crystal & symmetry & case & theory & remark & γ$_{surf}$ [J m-2] \\
\hline
Sc$_{2}$Au$_{4}$ZnGa & R$\bar{3}$m, no. 166 & (11$\bar{2}$0) facet, 6.9 Å slab & HISS & doubtful: it includes the strain energy of another functional's geometry & 1.11 \\
Zr$_{2}$S & P$\bar{3}$m1, no. 164 & (11$\bar{2}$0) facet, 10.6 Å slab & r2SCAN & - & 1.76 \\
Y6In3O2 & I4/mmm & (101) surface, 13.7 Å film & PBEsol & - & 1.05 \\
Fe2Pd3Au & P4/mmm & (110) surface, 5.8 Å film & EAM (force field) & - & 1.55 \\
Ir$_{3}$Rh & Pm$\bar{3}$m, no. 221 & (111) facet, 17.6 Å slab & HSE03 & doubtful: it includes the strain energy of another functional's geometry & 2.61 \\
Al$_{4}$N$_{2}$PAs & P3m1, no. 156 & (11$\bar{2}$0) facet, 7.0 Å slab & LDA & doubtful: it includes the strain energy of another functional's geometry & 0.49 \\
ReO3-type calcium zirconium hexafluoride & - & (001) facet, 12.8 Å slab & HSE06 & - & 0.32 \\
VMo$_{4}$ & R$\bar{3}$m, no. 166 & (0001) facet, 4.5 Å slab & mBEEF & doubtful: it includes the strain energy of another functional's geometry & 3.08 \\
LiBeN & P2$_{1}$/c, no. 14 & (001) facet, 4.7 Å slab & r2SCAN+D3(BJ)-ATM & - & 2.86 \\
HfPdSi & Pnma & (001) surface, 11.3 Å film & r2SCAN & - & 2.53 \\
SrAl2Ge2O8 & P-3 & (11-20) surface, 8.0 Å film & LDA & doubtful: it includes the strain energy of another functional's geometry & 1.48 \\
Au$_{5}$Cu & P$\bar{6}$2m, no. 189 & (10$\bar{1}$0) facet, 8.5 Å slab & r2SCAN+SOC & - & 1.13 \\
ScRuCoP2 & I-4m2 & (100) surface, 7.6 Å film & r2SCAN & - & 1.97 \\
Ir8Rh2Co & C2/m & (001) surface, 11.6 Å film & HISS & doubtful: it includes the strain energy of another functional's geometry & 3.01 \\
SrTcO$_{3}$ & C2/m, no. 12 & (100) facet, 12.2 Å slab & HSE06 & - & 0.44 \\
Sc4Pt2Ag & R-3m & (10-11) surface, 7.9 Å film & r2SCAN & doubtful: it includes the strain energy of another functional's geometry & 1.49 \\
MgHgI2 & R-3m & (11-20) surface, 6.1 Å film & HSE06 & - & 0.11 \\
CdHgZn$_{2}$Te$_{4}$ & Cm, no. 8 & (010) facet, 11.1 Å slab & PET-OMat-S (machine-learned potential) & - & 0.14 \\
Al$_{3}$BNP$_{3}$ & Cm, no. 8 & (010) facet, 3.5 Å slab & PET-OMAD-S+D3(BJ) (machine-learned potential) & - & 0.85 \\
Cd$_{4}$HgSeTe$_{4}$ & Imm2, no. 44 & (100) facet, 9.1 Å slab & rev-vdW-DF2 & doubtful: it includes the strain energy of another functional's geometry & 0.31 \\
Zr2Se & P63/mmc & (11-20) surface, 6.9 Å film & HSE06 & doubtful: it includes the strain energy of another functional's geometry & 1.65 \\
Au3Sn2Sb2 & C2/m & (110) surface, 12.1 Å film & BLYP & doubtful: it includes the strain energy of another functional's geometry & 0.13 \\
LaPtGa$_{2}$ & Cmcm, no. 63 & (100) facet, 8.7 Å slab & optB88-vdW & doubtful: it includes the strain energy of another functional's geometry & 1.30 \\
RaWF6 & R-3m & (11-20) surface, 7.6 Å film & PBEsol & - & 0.19 \\